Simulation summary

Crystal  Symmetry  Theory  Result
Mg5SSe3Te  R3m  DFT (r2SCAN)  electron effective mass m* 0.23 mₑ
CaLaIrCu  P3m1  r2SCAN+SOC  N(E) within ~0.2 eV of EF 0.567 states/eV per atom; Fermi-surface average of vF 4.174 10⁵ m/s
Sn4STe3  R-3m  DFT (PBEsol)  volume per atom 29.0 Å³ per atom
CsRb2TlCl6  R3  DFT-LDA  volume per atom 33.8 Å³ per atom